Compound	Space group	System	Theory	Near-Fermi-level density of states (DOS, window half-width ≈ 0.2 eV) [states/eV per atom]	Strain energy [meV atom⁻¹]	Shear stress τ [GPa]
Ti2GaC MAX phase	P63/mmc	+5.4% shear strain between [0001] and [11-20]	DFT (PBE)	0.348	12.87	5.414